We ran r2SCAN ΔSCF on HSE06 geometries on an N atom (bonded to 1 Si at 1.83 Å and 3 Ga at 1.93 to 1.96 Å; 3.1 Å from the defect's centre; 0.7 Å into the GaN from the interface at the N face (000-1) of GaN) at an N dangling bond (backed by three Ga) with O in place of the N (charge 0; 1.1 Å into the GaN from the interface at the N face (000-1) of GaN) in a stack of SiO2 on the polar faces of GaN (remark: atoms' shifts narrowly missed their lab check; one small model of the interface) and found that its N 1s core-level shift relative to the mean binding energy inside defect-free GaN is 0.25 eV.

When an N atom (bonded to 2 H and C, and to Cu of the surface) of intact adsorbed tBuNH2 on bare Cu(111) (coverage 1.14 per nm²) is calculated with PBEsol ΔSCF on r2SCAN+rVV10 geometries (remark: not checked against measurements), the core-level N 1s binding-energy shift (relative to N bonded to 2 H and C in gaseous tBuNH2, after adding the adsorbate-free surface's work function) is -0.16 eV.

When an N atom (in C11H24HfN3; bonded to 2 C and Hf, and to Hf of the surface) of reacted HfCp(NMe2)3 (turned into C11H24HfN3 (with H from the slab, on Hf and O)) on hydroxylated monoclinic HfO2(001), with 7.6 bridging OH per nm² (coverage 0.95 per nm²) is calculated with HSE06 ΔSCF on r2SCAN+rVV10 geometries (remark: not checked against measurements; other products may be lower), the core-level shift of N 1s, referenced to N bonded to 2 C and Hf in isolated HfCp(NMe2)3, mean of 3 such atoms is 0.59 eV.

When B on Al's site next to Zr on Al's site in wurtzite AlN (P63mc) (charge +1, atom: N with 1 B at 1.68 Å, 2 Al at 1.94 to 1.95 Å and 1 Zr at 2.07 Å, 1.7 Å from the defect) is calculated with HSE06 ΔSCF on r2SCAN geometries (remark: such values missed their lab check), the EB(N 1s) − EB(N 1s, perfect crystal) is 0.68 eV.

When an N atom (in C6H17HfN2S; bonded to 2 C and Hf; one of 2 alike) of the adsorbed product of the step O-Hf(NEtMe)3* + H2S → O-Hf(NEtMe)2(SH)* + HNEtMe (earlier: Hf(NEtMe)4 binds at O-H and loses NEtMe as HNEtMe) on SiO2(101) (α-cristobalite, single SiOH: 4.9 nm⁻²) (surface coverage 0.61 nm⁻²) is calculated with r2SCAN ΔSCF on r2SCAN+rVV10 geometries (remark: not checked against measurements; the product may have lower forms), the N 1s binding energy shift vs. N bound to 2 C and Hf in gaseous TEMAH is 0.01 eV, the N 1s binding energy shift excluding final-state screening, with respect to N bonded to 2 C and Hf in gas-phase TEMAHf is 0.57 eV and the N 1s BE shift due to core-hole screening, relative to N coordinated by 2 C and Hf in gas-phase TEMAH is -0.56 eV.

We ran CCSD(T) with a fixed core hole on r2SCAN+rVV10 geometries on an N atom (bonded to 3 C) of gaseous ethyldimethylamine (NEtMe2) (isolated molecule) and found that its N 1s XPS peak shift in binding energy, referenced to N with 3 bonded H neighbours in NH3 vapour is -0.95 eV.

We ran HSE06 ΔSCF on r2SCAN+rVV10 geometries on an N atom (in C4H12NSi; bonded to 2 C and Si) of reacted SiMe3(NMe2) (split into C4H12NSi (on C) and CH3 (on C)) on hydrogen-free diamond(100) (2×1) symmetric-dimer surface (surface coverage 0.99 nm⁻²) (remark: not checked against measurements; other products may be lower) and found that its XPS chemical shift of N 1s with respect to N bonded to 2 C and one Si in gaseous (dimethylamino)trimethylsilane is 0.27 eV.

We ran r2SCAN ΔSCF on tantalum on the silicon site in beta-Si3N4 (charge -1, atom: N with 2 Si at 1.66 to 1.69 Å and 1 Ta at 1.95 Å, 1.9 Å from the defect) (remark: such values missed their lab check; the ground state's spin is unsure) and found that its N 1s binding energy shift with respect to the corresponding site in the pristine bulk is -1.62 eV, its N 1s core-level binding energy shift relative to the average over N sites in the perfect crystal is -1.52 eV, its initial-state contribution to the N 1s core-level shift relative to the same site in the perfect crystal is -1.28 eV and its final-state relaxation contribution to the N 1s BE shift from the perfect-lattice value at the same site is -0.34 eV.

We ran RPBE ΔSCF on r2SCAN+rVV10 geometries on an N atom (bonded to 2 C and Sn; N-C 1.43 to 1.44 Å, N-Sn 2.13 Å) of intact adsorbed Sn(NMe2)4 on distorted form of the adsorbate-free c-TaN(100) surface (surface coverage 0.65 nm⁻²) (remark: not checked against measurements; the thin slab distorts; the surface is metastable, as it has a lower form; the slab is probably too thin, so it may be 0.4 eV off; at best metastable, as a reacted form is lower) and found that its Fermi-referenced nitrogen 1s binding energy plus the adsorbate-free surface's work function, minus the 1s binding energy of nitrogen bonded to 2 C and Sn in gaseous Sn(NMe2)4 is -1.44 eV.

When an N atom (bonded to 2 Si at 1.72 Å and 1 Ga at 1.90 Å; 2.8 Å from the defect's centre; 1.2 Å into the amorphous Si3N4 from the interface at the Ga face (0001) of GaN) at an N dangling bond (backed by two Si and one Ga) (charge 0; spin moment 1 μB; 1.3 Å into the amorphous Si3N4 from the interface at the Ga face (0001) of GaN) in a stack of Si3N4 on the polar planes of GaN is calculated with HSE06 ΔSCF (remark: atoms' shifts narrowly missed their lab check; one small model of the interface; the mean of any spin-split line; the carrier is trapped on other atoms nearby), the XPS binding-energy shift of N 1s from the same atom's defect-free value is -0.01 eV.

When an N atom (bonded to 6 Ti at 2.06 to 2.19 Å; 2.0 Å from the defect's centre; 4.2 Å into the electrode from the electrode's other outer plane) at interstitial H (3.2 Å into the electrode from the electrode's outer plane) in a stack of sandwich of non-crystalline SiO2 between TiN(001) slabs (oxygen content raised by 1.7 atoms per nm²) is calculated with PBEsol ΔSCF on r2SCAN geometries (remark: atoms' shifts narrowly missed their lab check; one small model of the interface), the XPS binding-energy shift of N 1s from the same atom's defect-free value is -0.13 eV, the initial-state part of the defect-induced N 1s BE shift (same atom, with vs. without the defect) is -0.04 eV and the final-state contribution to the N 1s core-level shift relative to the same atom without the defect is -0.09 eV.

When an N atom (in C8H25HfN4; bonded to 2 C and Hf, and to In of the surface) of reacted Hf(NMe2)4 (turned into C8H25HfN4 (with H from the slab, on In and O)) on hydroxylated (111) surface of bixbyite-type In2O3 with a bridging OH coverage of 3.4 nm⁻² (surface coverage 0.56 nm⁻²) is calculated with PBEsol ΔSCF on r2SCAN+rVV10 geometries (remark: not checked against measurements; other products may be lower), the shift of the nitrogen 1s binding energy from that of nitrogen bonded to 2 C and one Hf in tetrakis(dimethylamino)hafnium vapour is -0.87 eV.

We ran r2SCAN ΔSCF on r2SCAN+rVV10 geometries on an N atom (in C12H29N3Ta; bonded to C and Ta; accepting an H bond from O) of the adsorbed product of the step O-H* + Ta(NtBu)(NEt2)3 → O-Ta(NtBu)(NEt2)2* + HNEt2 on hydroxylated (0001) slab of hexagonal La2O3 (OH coverage: 10.0 nm⁻²) (surface coverage 0.83 nm⁻²) (remark: not checked against measurements; one of several forms of this termination; the surface is metastable, as it has a lower form; the product may have lower forms; a little less sure, as it converged slowly) and found that its core-level N 1s binding-energy shift (relative to N bonded to C and Ta in gaseous Ta(NtBu)(NEt2)3) is -1.87 eV and its final-state (screening) part of the N 1s shift (relative to N bonded to C and Ta in gaseous Ta(NtBu)(NEt2)3) is -0.89 eV.